When Ge₅Se₆ [C2/m] is calculated with GGA-PBEsol, the E_f is -0.22 eV/atom.